a mean-field microkinetic model on optB88-vdW//rev-vdW-DF2 (worse than guessing on published processes) predicts that thermal ALD of W on W(110) from W(C6H6)2, then CH3CH(CH3)OH (doses: 10 Pa for 2 s then 100 Pa for 10 s, with 5 s purges) (remark: this model missed its lab check; the model has no sink for the precursor's carbon, so any that stays limits growth; no growth of W, with solid C favoured; that may be false, as this functional puts deposition too far uphill; the lack of growth may be false, as a ligand can't leave in the model) has a net GPC (W, 100 °C) of 0.00 atoms/nm².